First-principles data

Ge dangling bond (backed by two Ge and one O) with P in place of the Ge near the interface of HfO2 on Ge(001), 0.3 Å into the germanium from its lower (001) interface with HfO2 (interface 2) | HSE06 hybrid DFT (remark: one site in one model; not checked against measurements) | passivation reaction energy (negative if exothermic) exchanging atoms with black P and Ge (Fermi level at mid-gap of Ge) -0.05 eV